La3AgZn2 (P4/mmm)
functional: r²SCAN
stiffness coefficient c11: 70.6 GPa
stiffness coefficient c12: 44.7 GPa
stiffness coefficient c13: 40.2 GPa
stiffness coefficient c33: 66.6 GPa
stiffness coefficient c44: 30.1 GPa
stiffness coefficient c66: 32.8 GPa